When the band of the wag of CH2 bonded to C and N (2 modes per cell) at the reacting site after the step O-H* + SiMe3(NC4H8) → O-SiMe2(NC4H8)* + CH4 on SiO2 (amorphous, surface OH: 4.1 nm⁻²) (in-plane cell area of 1.5 nm²) is calculated with rev-vdW-DF2 (remark: not checked against measurements; one small patch, and a learned potential made the glass; the product may have lower forms), the IIR per cell (E ⊥ surface) is 0.6 km/mol.